[r2SCAN+rVV10] KTiO(OH)3 (R-3c): position of the hole polaron level relative to the valence band edge = 2.88 eV, E_ST (hole) = 1.10 eV, energy level above the VBM of a hole self-trapped on O = 2.88 eV
[r2SCAN+rVV10] K2SbAsF10 (P-1): position of the hole polaron level relative to the valence band edge = 3.26 eV, E_ST (hole) = 1.50 eV
[r2SCAN+rVV10] Mg2CdTeSe2 (Cmc21): position of the hole polaron level relative to the valence band edge = 0.76 eV, E_ST (hole) = 0.11 eV
[r2SCAN+rVV10] Rb4NaVWO4F8 (Cm): position of the hole polaron level relative to the valence band edge = 2.51 eV, E_ST (hole) = 1.05 eV
[r2SCAN+rVV10] Cs6SbTe5O11F7 (P1): position of the hole polaron level relative to the valence band edge = 3.33 eV, E_ST (hole) = 1.46 eV
[r2SCAN] Zn4GaAl5S12 (P1): position of the hole polaron level relative to the valence band edge = 2.17 eV, E_ST (hole) = 1.00 eV
[r2SCAN] Rb17Na6InAl8F48 (R3m): position of the hole polaron level relative to the valence band edge = 4.38 eV, E_ST (hole) = 2.15 eV
[r2SCAN] Sr7Zr(BO3)6 (R-3): position of the hole polaron level relative to the valence band edge = 2.47 eV, E_ST (hole) = 1.04 eV
[r2SCAN] tristrontium silicate (P4/ncc): position of the hole polaron level relative to the valence band edge = 1.90 eV, E_ST (hole) = 0.78 eV
[r2SCAN] Zn8In3Ga5O20 (P63/mmc): position of the hole polaron level relative to the valence band edge = 0.83 eV, E_ST (hole) = 0.21 eV
[r2SCAN] ZrTa2O7 (Pnna): position of the hole polaron level relative to the valence band edge = 1.70 eV, E_ST (hole) = 0.52 eV
[r2SCAN] Mg15ZnS16 (Cmm2): position of the hole polaron level relative to the valence band edge = 1.63 eV, E_ST (hole) = 0.37 eV